Calculated properties

orthorhombic YGe(010) on an orthorhombic Zn₂SnO₄(010) [spinel (110)] substrate was studied in r2SCAN+rVV10 (remark: this method failed a lab check: work of separation), where its work of separation (WoS) equals 3.42 J/m^2.

cubic SrTiO₃(100) on an orthorhombic Au₂O₃(010) substrate, fit 3 was studied in r2SCAN+rVV10, where its work of separation (WoS) equals 1.90 J/m^2, its closest atomic contact across the interface equals 1.93 Å and its interface dipole equals -0.839 eV.

Within r2SCAN+rVV10, hexagonal Ti₂GaC(10-10) on a CrB-type TaB(010) substrate is found to have a work of separation (WoS) of 4.63 J/m^2, a closest atomic contact across the interface of 2.16 Å and a Φ(Ti₂GaC) − Φ(TaB) of -0.382 eV.

Im-3m Na(110) on P-31c Ti6O(0001), fit 2 was studied in r2SCAN+rVV10, where its work of separation (WoS) equals 1.37 J/m^2, its closest atomic contact across the interface equals 3.02 Å and its Φ(Na) − Φ(Ti₆O) equals -1.71 eV.

cubic TiN(100) on a half-Heusler VFeSb(110) substrate, fit 2 was studied in r2SCAN+rVV10 (remark: this method failed a lab check: work of separation), where its work of separation (WoS) equals 1.81 J/m^2.

Within r2SCAN+rVV10, cubic GaP(110) on a cubic NaF(100) substrate is found to have a work of separation (WoS) of 0.268 J/m^2, a closest atomic contact across the interface of 1.97 Å and an interface dipole of 1.86 eV.

Within r2SCAN+rVV10, hexagonal Mg(0001) on a tetragonal ZnP₂(001) substrate (remark: this method failed a lab check: work of separation) is found to have a work of separation (WoS) of 0.879 J/m^2.

TiSi₂(111) [Fddd] on an orthorhombic Y₃Ge₄(001) substrate was studied in r2SCAN+rVV10, where its work of separation (WoS) equals 1.96 J/m^2, its closest atomic contact across the interface equals 2.45 Å and its Φ(TiSi₂) − Φ(Y₃Ge₄) equals 1.61 eV.

Within r2SCAN+rVV10, tetragonal Sn(100) on a hexagonal Hf₅Al₃N(10-10) substrate is found to have a work of separation (WoS) of 2.10 J/m^2, a closest atomic contact across the interface of 2.64 Å and a Φ(Sn) − Φ(Hf₅Al₃N) of -0.567 eV.

Within r2SCAN+rVV10, bcc W(100) on an anti-bixbyite Mg₃P₂(110) substrate (remark: this method failed a lab check: work of separation) is found to have a work of separation (WoS) of 3.00 J/m^2.

Within r2SCAN+rVV10, fluorite-type PtIn₂(111) on a GaSe(0001) [P6₃/mmc] substrate (remark: this method failed a lab check: work of separation) is found to have a work of separation (WoS) of 0.321 J/m^2.

monoclinic MgGeO₃(110) on a trigonal SrMg₂As₂(0001) substrate was studied in r2SCAN+rVV10, where its work of separation (WoS) equals 0.766 J/m^2, its closest atomic contact across the interface equals 1.97 Å and its interface dipole equals 0.00506 eV.

P6222 NbSi2(10-10) on I4/mmm Rb2CaH4(001) was studied in r2SCAN+rVV10 (remark: this method failed a lab check: work of separation), where its work of separation (WoS) equals 0.862 J/m^2.

Within r2SCAN+rVV10, TiO₂(112) [I4₁/amd] on an orthorhombic Bi₂TeO₆(010) substrate is found to have a work of separation (WoS) of 1.42 J/m^2, a closest atomic contact across the interface of 1.97 Å and an interface dipole of 0.288 eV.

Within r2SCAN+rVV10, cubic LaTe(100) on a cubic SnTe(100) substrate (remark: this method failed a lab check: work of separation) is found to have a work of separation (WoS) of 0.961 J/m^2.

Within r2SCAN+rVV10, tetragonal MgF₂(110) on a tetragonal PbTiO₃(100) substrate is found to have a work of separation (WoS) of 0.861 J/m^2, a closest atomic contact across the interface of 1.97 Å and an interface dipole of 1.05 eV.